Computed values

Calculations on an O–C defect pair (ON–CB) in zinc blende BN (charge +1, spin 1/2, about C3v symmetry, nucleus: B with 4 N at 1.56 Å, 4.84 Å from the atom with the most spin, mean of 3 alike) with HSE06 yield a CQ(¹¹B) of -0.09 MHz, a ∫(ρ↑ − ρ↓) dV over the atom's Voronoi cell of 0.002 electrons and an atomic p spin population ρp (PAW sphere) of 0.001 electrons.